At the DFT (r2SCAN) level, ordered K<sub>2</sub>NaP<sub>0.5</sub>As<sub>0.5</sub> in P-6m2, no. 187 shows a hole mass (harmonic mean over directions) of 0.901 m_e.
At the DFT (PBEsol) level, Al2STeSe in Cc (remark: doubtful) shows a hole mass (harmonic mean over directions) of 1.280 m_e.
According to r2SCAN+rVV10, Ba3Al4O9 in R-3m (remark: doubtful) has a hole mass (harmonic mean over directions) of 1.998 m_e.
At the DFT (r2SCAN) level, CaCu2SiS4 in I-42m shows a hole mass (harmonic mean over directions) of 0.848 m_e.
According to DFT (r2SCAN), Na<sub>2</sub>CaO<sub>2</sub> in P-3m1, no. 164 (remark: doubtful) has a hole mass (harmonic mean over directions) of 2.067 m_e.
According to TASK, ordered K<sub>0.25</sub>Rb<sub>0.25</sub>Li<sub>0.5</sub>I in Amm2, no. 38 (remark: doubtful) has a hole mass (harmonic mean over directions) of 1.136 m_e.
According to r2SCAN+D3(BJ), ordered Mg<sub>0.4</sub>Cd<sub>0.6</sub>S<sub>0.2</sub>Se<sub>0.8</sub> in R3m, no. 160 has a hole mass (harmonic mean over directions) of 0.423 m_e.
According to DFT-LDA, Y<sub>2</sub>InCu<sub>3</sub>O<sub>6</sub> in C2/m, no. 12 (remark: doubtful) has a hole mass (harmonic mean over directions) of 3.334 m_e.
At the rVV10 level, Cd<sub>5</sub>HgS<sub>4</sub>Se<sub>2</sub> in C2, no. 5 shows a hole mass (harmonic mean over directions) of 0.760 m_e, a shear modulus (Hill average) of 17.43 GPa, a Young's modulus (Hill average) of 44.76 GPa, a highest zone-centre vibration of the computed cell of 306.2 cm⁻¹, an energy of mixing from Hg3S2Se and Cd3S2Se in the C2 structure of 6.051 meV/atom and a Poisson's ratio (Hill average) of 0.284.
According to DFT (PBEsol), Ag<sub>4</sub>TiTe<sub>2</sub>S<sub>2</sub> in C2, no. 5 has a hole mass (harmonic mean over directions) of 0.933 m_e, a shear modulus (Hill average) of 16.63 GPa, a Young's modulus (Hill average) of 45.15 GPa, a highest zone-centre vibration of the computed cell of 383.7 cm⁻¹, an energy of mixing from Ag4TiTe4 and Ag4TiS4 in the I-42m structure of 1.395 meV/atom and a Poisson's ratio (Hill average) of 0.358.
At the TASK level, La<sub>2</sub>PtO<sub>2</sub> in I4/mmm, no. 139 shows a hole mass (harmonic mean over directions) of 0.409 m_e.
At the rVV10 level, ZrAs<sub>2</sub>O<sub>6</sub>F<sub>2</sub> in P-3m1, no. 164 (remark: doubtful) shows a hole mass (harmonic mean over directions) of 2.308 m_e.
According to TPSS, GaAl<sub>2</sub>B<sub>2</sub>As<sub>5</sub> in R3m, no. 160 has a hole mass (harmonic mean over directions) of 0.212 m_e.
At the r2SCAN+rVV10 level, ordered Hg<sub>0.25</sub>Zn<sub>0.75</sub>Se<sub>0.75</sub>Te<sub>0.25</sub> in R3m, no. 160 shows a hole mass (harmonic mean over directions) of 0.193 m_e.
At the DFT (r2SCAN) level, CdIn<sub>2</sub>Te<sub>2</sub>Se<sub>2</sub> in C2, no. 5 shows a hole mass (harmonic mean over directions) of 0.260 m_e and a highest zone-centre vibration of the computed cell of 198.0 cm⁻¹.
At the r2SCAN+D3(BJ) level, YSi<sub>2</sub>TaSe<sub>8</sub> in I-4m2, no. 119 shows a hole mass (harmonic mean over directions) of 0.880 m_e.
At the DFT (PBEsol) level, ZnIn<sub>2</sub>SiO<sub>6</sub> in R-3, no. 148 (remark: doubtful) shows a hole mass (harmonic mean over directions) of 1.440 m_e.
According to r2SCAN+rVV10, SrAl<sub>4</sub>S<sub>7</sub> in C2/c, no. 15 (remark: doubtful) has a hole mass (harmonic mean over directions) of 1.011 m_e.
At the DFT-LDA level, ordered Cs<sub>0.5</sub>K<sub>0.5</sub>Br in R-3m, no. 166 shows a hole mass (harmonic mean over directions) of 1.168 m_e.
According to DFT (r2SCAN), ordered Ba<sub>0.5</sub>Sr<sub>0.5</sub>CaOS in P3m1, no. 156 (remark: doubtful) has a hole mass (harmonic mean over directions) of 7.438 m_e.
At the DFT-LDA level, the barium titanium nitride BaTiN2 in P4/nmm (remark: doubtful) shows a hole mass (harmonic mean over directions) of 0.691 m_e.
At the GLLB-SC level, B<sub>5</sub>N<sub>4</sub>P in I-4, no. 82 shows a hole mass (harmonic mean over directions) of 0.577 m_e.
According to DFT (PBEsol), AgKH<sub>2</sub> in R3m, no. 160 has a hole mass (harmonic mean over directions) of 0.793 m_e.
According to DFT (PBEsol), Ca<sub>2</sub>BiNbO<sub>6</sub> in R-3, no. 148 has a hole mass (harmonic mean over directions) of 0.515 m_e, a shear modulus (Hill average) of 61.77 GPa, a Young's modulus (Hill average) of 160.2 GPa, an elastic constant C11 of 246.0 GPa and an elastic constant C12 of 115.5 GPa.
According to DFT (PBEsol), ScTl<sub>2</sub>InCl<sub>6</sub> in R3, no. 146 has a hole mass (harmonic mean over directions) of 0.911 m_e, a shear modulus (Hill average) of 4.04 GPa, a Young's modulus (Hill average) of 11.19 GPa, an elastic constant C11 of 31.55 GPa and an elastic constant C12 of 24.24 GPa.
At the DFT-LDA level, MgCN<sub>2</sub> in R-3m, no. 166 (at a pressure of 16 GPa) shows a hole mass (harmonic mean over directions) of 1.142 m_e.
At the WC level, CsNCO in R3m, no. 160 (remark: doubtful) shows a hole mass (harmonic mean over directions) of 2.551 m_e.
At the MS-PBEl level, Y<sub>2</sub>In<sub>2</sub>GaN<sub>5</sub> in R-3m, no. 166 shows a hole mass (harmonic mean over directions) of 0.660 m_e.
At the DFT (r2SCAN) level, CaAl<sub>2</sub>SiGeO<sub>8</sub> in P3, no. 143 (remark: doubtful) shows a hole mass (harmonic mean over directions) of 5.733 m_e.
At the DFT (PBEsol) level, Cs<sub>2</sub>RbTlF<sub>4</sub> in P2/m, no. 10 (remark: doubtful) shows a hole mass (harmonic mean over directions) of 1.479 m_e.
At the DFT (PBEsol) level, ordered ZnSe<sub>0.2</sub>S<sub>0.6</sub>Te<sub>0.2</sub> in Cm, no. 8 shows a hole mass (harmonic mean over directions) of 0.423 m_e, a shear modulus (Hill average) of 30.82 GPa, a Young's modulus (Hill average) of 80.37 GPa, a highest zone-centre vibration of the computed cell of 323.3 cm⁻¹, an energy of mixing from Zn5Se4Te and Zn5S4Te in the Imm2 structure of 3.410 meV/atom and a Poisson's ratio (Hill average) of 0.304.
At the DFT-LDA level, InGa2BAs2P2 in Cm (remark: doubtful: the gap is so narrow that the bands may be inverted) shows a hole mass (harmonic mean over directions) of 0.102 m_e.